Computed values

[HSE] GeSe, 2D sheet, +0.5% biaxial strain in its plane: calculated smallest direct gap = 3.273 eV
[HSE06@PBE] Tl6AsSbO6 (Cm): calculated smallest direct gap = 2.006 eV